Computed values

crystal & symmetry & case & theory & computed Eg (direct) [eV] & measured \\
\hline
chalcopyrite ZnGeAs2 & - & uniaxial [100] strain of -3%, laterally clamped & GW (G0W0@HSE06) & 1.453 & unstrained ZnGeAs2 (chalcopyrite, I-42d): band gap = 1.15 eV (at Γ) \\
6H-SiC & P63mc, hexagonal & at 7.5 gigapascals & DD-RSH-CAM & 4.403 & SiC (cubic, F-43m) at ambient pressure: smallest direct gap = 6.0 eV (300 K) \\